Computed values

3C-carborundum (F$\bar{4}$3m, cubic), C vacancy adjacent to Si-site P, 3C polytype, charge 0, spin 1/2, about Cs symmetry, nucleus: Si with 3 C at 1.87 to 1.89 Å, with the most spin by HSE (remark: the isotropic part lacks core polarization) -> ²⁹Si A-tensor principal component of least magnitude -309 MHz, ²⁹Si hyperfine parameter A$_{2}$ (principal values ordered by magnitude) -311 MHz, ²⁹Si principal hyperfine coupling constant of largest magnitude -439 MHz
diamond cubic Si (Fd-3m), Pt on Si's site next to S on Si's site, charge 0, spin 1, about C3v symmetry, nucleus: Si with 4 Si at 2.36 Å, 5.94 Å from the atom with the most spin, mean of 6 alike by HSE (remark: the ground state is unsure; sensitive to the k-mesh; rough, as it's sensitive to the k-mesh; the isotropic part lacks core polarization) -> ²⁹Si A-tensor principal component of least magnitude -16.2 MHz, ²⁹Si hyperfine parameter A$_{2}$ (principal values ordered by magnitude) -16.5 MHz, ²⁹Si principal hyperfine coupling constant of largest magnitude -22.8 MHz